Computed values

When InAs (F-43m) with Si on 3.12% of the In sites (5.6×10²⁰ cm⁻³) (periodic array of neutral dopants, at the undoped r2SCAN+rVV10 lattice, no spin-orbit coupling) is calculated with DFT (r2SCAN) (remark: not checked against measurements), the doping-induced valence band edge shift (aligned at the host cores) is -0.057 eV, the spectral weight PKm(k) of the valence band edge state is 97 %, the Si character of the VBM is 0.3 %, the dopant-induced CB edge shift (host-core reference) is -0.120 eV, the Bloch spectral weight of the CB edge is 95 % and the percentage contribution of silicon to the conduction band minimum (CBM) is 2.1 %.
When β-Ga2O3 (C2/m) with F on 5.56% of the O sites (3.2×10²¹ cm⁻³) (periodic array of neutral dopants, site beside 3 Ga (1 of them tetrahedral), at the undoped r2SCAN lattice, site symmetry m, no spin-orbit coupling) is calculated with LAK on r2SCAN geometries (remark: not checked against measurements; another form is close in energy, and other methods may prefer it), the doping-induced valence band edge shift (aligned at the host cores) is -0.103 eV, the spectral weight PKm(k) of the valence band edge state is 87 %, the F character of the VBM is 0.4 %, the dopant-induced CB edge shift (host-core reference) is -0.267 eV, the Bloch spectral weight of the CB edge is 97 % and the percentage contribution of fluorine to the conduction band minimum (CBM) is 1.7 %.
When 3C-SiC (space group F-43m) with 1.56% of the C atoms replaced by P (7.6×10²⁰ cm⁻³) (without spin-orbit coupling, periodic arrangement of neutral dopant atoms, undoped bulk r2SCAN cell dimensions) is calculated with LAK on r2SCAN geometries (remark: not checked against measurements), the doping-induced valence band edge shift (aligned at the host cores) is -0.007 eV, the spectral weight PKm(k) of the valence band edge state is 99 %, the P character of the VBM is 2.0 %, the dopant-induced CB edge shift (host-core reference) is -0.088 eV, the Bloch spectral weight of the CB edge is 99 % and the percentage contribution of phosphorus to the conduction band minimum (CBM) is 1.8 %.
We ran LAK on r2SCAN geometries on SiGe (F-43m) with 6.25% of the Si atoms replaced by N (1.5×10²¹ cm⁻³) (long-range-ordered alloy, regularly spaced neutral dopants, constrained to the pristine r2SCAN cell, no SO coupling) (remark: not checked against measurements) and found that its doping-induced valence band edge shift (aligned at the host cores) is -0.102 eV, its spectral weight PKm(k) of the valence band edge state is 88 %, its N character of the VBM is 3.4 % and its VB edge exchange splitting (minority spin minus majority spin) is 0.009 eV.
When Si-substituted InAs (F-43m, 3.7% Si occupancy on the In site, 6.6×10²⁰ cm⁻³) (periodic dopant array, charge state q = 0, cell fixed to the undoped r2SCAN+rVV10 lattice, no SOC) is calculated with LAK on r2SCAN geometries (remark: not checked against measurements), the doping-induced valence band edge shift (aligned at the host cores) is -0.051 eV, the spectral weight PKm(k) of the valence band edge state is 96 %, the Si character of the VBM is 0.3 %, the dopant-induced CB edge shift (host-core reference) is -0.188 eV, the Bloch spectral weight of the CB edge is 89 % and the percentage contribution of silicon to the conduction band minimum (CBM) is 4.4 %.
When Mg-substituted GaAs (F-43m, 1.56% Mg occupancy on the Ga site, 3.4×10²⁰ cm⁻³) (without spin-orbit coupling, periodic arrangement of neutral dopant atoms, undoped bulk r2SCAN cell dimensions) is calculated with TASK on r2SCAN geometries (remark: not checked against measurements), the doping-induced valence band edge shift (aligned at the host cores) is 0.036 eV, the spectral weight PKm(k) of the valence band edge state is 98 %, the Mg character of the VBM is 0.2 %, the dopant-induced CB edge shift (host-core reference) is 0.036 eV, the Bloch spectral weight of the CB edge is 96 % and the percentage contribution of magnesium to the conduction band minimum (CBM) is 0.0 %.
We ran HSE06 on r2SCAN geometries on Be-doped GaN (P63mc, 2.78% of Ga sites substituted, 1.2×10²¹ cm⁻³) (without spin-orbit coupling, periodic arrangement of neutral dopant atoms, undoped bulk r2SCAN cell dimensions) (remark: not checked against measurements) and found that its doping-induced valence band edge shift (aligned at the host cores) is 0.150 eV, its spectral weight PKm(k) of the valence band edge state is 96 %, its Be character of the VBM is 0.5 %, its dopant-induced CB edge shift (host-core reference) is 0.084 eV, its Bloch spectral weight of the CB edge is 100 % and its percentage contribution of beryllium to the conduction band minimum (CBM) is 0.4 %.
We ran DFT (r2SCAN) on heavily doped Ge (Fd-3m) with Sn substituting for 1.56% of the host atoms (6.8×10²⁰ cm⁻³) (periodically doped with neutral impurities, r2SCAN cell parameters from before doping, excluding SOC, CB edge read at the L point) (remark: not checked against measurements) and found that its doping-induced valence band edge shift (aligned at the host cores) is 0.021 eV, its spectral weight PKm(k) of the valence band edge state is 99 %, its Sn character of the VBM is 2.4 %, its dopant-induced CB edge shift (host-core reference) is 0.019 eV, its Bloch spectral weight of the CB edge is 98 % and its percentage contribution of tin to the conduction band minimum (CBM) is 1.0 %.
We ran LAK on r2SCAN geometries on R3m InGaZnO4 with Zr substituted for 4% of the Ga atoms (4.9×10²⁰ cm⁻³) (ordered uncharged dopants in a crystal with separate gallium and zinc layers, r2SCAN-optimized lattice of the undoped material, spin-orbit effects ignored) (remark: not checked against measurements) and found that its doping-induced valence band edge shift (aligned at the host cores) is -0.015 eV, its spectral weight PKm(k) of the valence band edge state is 97 %, its Zr character of the VBM is 0.1 %, its dopant-induced CB edge shift (host-core reference) is 0.027 eV, its Bloch spectral weight of the CB edge is 98 % and its percentage contribution of zirconium to the conduction band minimum (CBM) is 0.4 %.
When P-substituted SiGe (F-43m, 3.12% P occupancy on the Ge site, 7.3×10²⁰ cm⁻³) (long-range-ordered alloy, regularly spaced neutral dopants, constrained to the pristine r2SCAN cell, no SO coupling) is calculated with DFT (r2SCAN) (remark: not checked against measurements), the doping-induced valence band edge shift (aligned at the host cores) is -0.060 eV, the spectral weight PKm(k) of the valence band edge state is 98 %, the P character of the VBM is 1.1 %, the dopant-induced CB edge shift (host-core reference) is -0.071 eV, the Bloch spectral weight of the CB edge is 96 % and the percentage contribution of phosphorus to the conduction band minimum (CBM) is 4.0 %.
We ran HSE06 on r2SCAN geometries on Ca-substituted InGaZnO4 (R3m, 25% of the Zn sublattice, 3.1×10²¹ cm⁻³) (ordered uncharged dopants in a crystal with separate gallium and zinc layers, r2SCAN-optimized lattice of the undoped material, spin-orbit effects ignored) (remark: not checked against measurements) and found that its doping-induced valence band edge shift (aligned at the host cores) is -0.233 eV, its spectral weight PKm(k) of the valence band edge state is 69 %, its Ca character of the VBM is 1.3 %, its dopant-induced CB edge shift (host-core reference) is 0.147 eV, its Bloch spectral weight of the CB edge is 94 % and its percentage contribution of calcium to the conduction band minimum (CBM) is 0.8 %.
When Ia-3 In2O3 with 4.8×10²⁰ Sn atoms/cm³ occupying 1.56% of the In positions (uncharged dopants in a regular array, each next to 6 oxygen atoms, r2SCAN lattice as before doping, point symmetry -3 at the dopant, SOC ignored) is calculated with LAK on r2SCAN geometries (remark: not checked against measurements; another form is close in energy, and other methods may prefer it), the doping-induced valence band edge shift (aligned at the host cores) is -0.015 eV, the spectral weight PKm(k) of the valence band edge state is 96 %, the Sn character of the VBM is 0.0 %, the dopant-induced CB edge shift (host-core reference) is -0.043 eV, the Bloch spectral weight of the CB edge is 99 % and the percentage contribution of tin to the conduction band minimum (CBM) is 1.3 %.
We ran DFT (r2SCAN) on β-Ga2O3 (C2/m) containing Hf_Ga defects at 9.5×10²⁰ cm⁻³ (2.5% of all Ga sites) (dopants: neutral and periodic, site neighbors: 6 O, lattice: undoped r2SCAN, SOC: off) (remark: not checked against measurements) and found that its doping-induced valence band edge shift (aligned at the host cores) is -0.039 eV, its spectral weight PKm(k) of the valence band edge state is 96 %, its Hf character of the VBM is 0.0 %, its dopant-induced CB edge shift (host-core reference) is 0.028 eV, its Bloch spectral weight of the CB edge is 98 % and its percentage contribution of hafnium to the conduction band minimum (CBM) is 0.7 %.
When hexagonal ZnO (P63mc) in which F substitutes for 2.08% of the O (dopant concentration 8.8×10²⁰ cm⁻³) (without spin-orbit coupling, periodic arrangement of neutral dopant atoms, undoped bulk r2SCAN cell dimensions) is calculated with DFT (r2SCAN) (remark: not checked against measurements), the doping-induced valence band edge shift (aligned at the host cores) is -0.019 eV, the spectral weight PKm(k) of the valence band edge state is 95 %, the F character of the VBM is 0.1 %, the dopant-induced CB edge shift (host-core reference) is -0.060 eV, the Bloch spectral weight of the CB edge is 99 % and the percentage contribution of fluorine to the conduction band minimum (CBM) is 0.5 %.
When Be-substituted InAs (F-43m, 1.56% Be occupancy on the In site, 2.8×10²⁰ cm⁻³) (periodic dopant array, charge state q = 0, cell fixed to the undoped r2SCAN+rVV10 lattice, no SOC) is calculated with DFT (r2SCAN) (remark: not checked against measurements), the doping-induced valence band edge shift (aligned at the host cores) is 0.016 eV, the spectral weight PKm(k) of the valence band edge state is 99 %, the Be character of the VBM is 0.2 %, the dopant-induced CB edge shift (host-core reference) is 0.035 eV, the Bloch spectral weight of the CB edge is 100 % and the percentage contribution of beryllium to the conduction band minimum (CBM) is 0.5 %.
We ran DFT (r2SCAN) on 3C-SiC (space group F-43m) with 0.926% of the C atoms replaced by In (4.5×10²⁰ cm⁻³) (without spin-orbit coupling, periodic arrangement of neutral dopant atoms, undoped bulk r2SCAN cell dimensions) (remark: not checked against measurements) and found that its doping-induced valence band edge shift (aligned at the host cores) is -0.066 eV, its spectral weight PKm(k) of the valence band edge state is 90 %, its In character of the VBM is 0.5 %, its VB edge exchange splitting (minority spin minus majority spin) is 0.006 eV, its dopant-induced CB edge shift (host-core reference) is 0.009 eV and its Bloch spectral weight of the CB edge is 97 %.
We ran HSE06 on r2SCAN geometries on SiGe (F-43m) with Sn on 1.56% of the Si sites (3.7×10²⁰ cm⁻³) (ordered alloy, periodic array of neutral dopants, at the undoped r2SCAN lattice, no spin-orbit coupling) (remark: not checked against measurements) and found that its doping-induced valence band edge shift (aligned at the host cores) is 0.019 eV, its spectral weight PKm(k) of the valence band edge state is 99 %, its Sn character of the VBM is 1.9 %, its dopant-induced CB edge shift (host-core reference) is 0.000 eV, its Bloch spectral weight of the CB edge is 99 % and its percentage contribution of tin to the conduction band minimum (CBM) is 0.9 %.
When 2H-MoS2:Ta (P63/mmc, 12.5% Mo-site substitution, [Ta] = 2.3×10²¹ cm⁻³) (bulk layered host at its undoped r2SCAN+rVV10 lattice constants, regularly spaced neutral dopants, without spin-orbit effects) is calculated with LAK on r2SCAN+rVV10 geometries (remark: not checked against measurements), the doping-induced valence band edge shift (aligned at the host cores) is 0.244 eV, the spectral weight PKm(k) of the valence band edge state is 90 %, the Ta character of the VBM is 8.3 %, the dopant-induced CB edge shift (host-core reference) is 0.101 eV, the Bloch spectral weight of the CB edge is 89 % and the percentage contribution of tantalum to the conduction band minimum (CBM) is 1.2 %.
We ran DFT (r2SCAN) on P-4m2 Si3Ge with 3.8×10²⁰ Ga atoms/cm³ occupying 3.12% of the Ge positions (long-range-ordered alloy, regularly spaced neutral dopants, constrained to the pristine r2SCAN cell, no SO coupling) (remark: not checked against measurements) and found that its doping-induced valence band edge shift (aligned at the host cores) is 0.070 eV, its spectral weight PKm(k) of the valence band edge state is 96 %, its Ga character of the VBM is 3.2 %, its dopant-induced CB edge shift (host-core reference) is 0.034 eV, its Bloch spectral weight of the CB edge is 99 % and its percentage contribution of gallium to the conduction band minimum (CBM) is 0.8 %.
When SnO2 (P42/mnm) with Ti on 3.12% of the Sn sites (8.6×10²⁰ cm⁻³) (periodic array of neutral dopants, at the undoped r2SCAN lattice, no spin-orbit coupling) is calculated with LAK on r2SCAN geometries (remark: not checked against measurements), the doping-induced valence band edge shift (aligned at the host cores) is 0.028 eV, the spectral weight PKm(k) of the valence band edge state is 99 %, the Ti character of the VBM is 0.0 %, the dopant-induced CB edge shift (host-core reference) is 0.099 eV, the Bloch spectral weight of the CB edge is 96 % and the percentage contribution of titanium to the conduction band minimum (CBM) is 0.6 %.